Computed values

[r2SCAN+rVV10] KTaO3 (space group Cmcm): theoretical electronic band gap = 4.56 eV; vs observed: KTaO3 (perovskite, Pm-3m): band gap 3.5 eV (approximate)